RhIrO4 [Cmmm], (130) surface by r²SCAN → specific surface energy 1.88 J/m^2
paraelectric LiTaO3, (01-12) surface by r²SCAN → specific surface energy 1.29 J/m^2
SbTe5 [R-3m], (11-23) surface by r²SCAN+rVV10 → specific surface energy 0.32 J/m^2
CdGa2SnP4 [P-42m], (110) surface by r²SCAN → specific surface energy 0.75 J/m^2
CsCl-type TaMo, (211) surface by r²SCAN → specific surface energy 3.22 J/m^2
Zr4O5N2 [P1], (021) surface by r²SCAN → specific surface energy 1.17 J/m^2
Co4Sn6Te3S3 [R3], (10-11) surface, nonmagnetic calculation by r²SCAN → specific surface energy 0.72 J/m^2
Mg2ZrTa2O9 [R-3c], (10-14) surface by r²SCAN → specific surface energy 1.05 J/m^2
Zn2WO4 [C2/c], (010) surface by r²SCAN+U → specific surface energy 0.29 J/m^2
epsilon-TaN [P-62m], (11-20) surface by r²SCAN → specific surface energy 2.90 J/m^2
LiY2AlB8 [Amm2], (102) surface by GGA-PBEsol → specific surface energy 2.16 J/m^2
SnMo5O8 [P2_1/c], (010) surface by r²SCAN → specific surface energy 1.00 J/m^2
Sc2MoB5 [Cmcm], (101) surface by r²SCAN → specific surface energy 2.69 J/m^2
antifluorite Ir2P, (110) surface by r²SCAN → specific surface energy 2.08 J/m^2
Ba3MgGeN4 [Pnna], (001) surface by r²SCAN → specific surface energy 0.72 J/m^2
OF2 [Aea2], (101) surface by r²SCAN+rVV10 → specific surface energy 0.10 J/m^2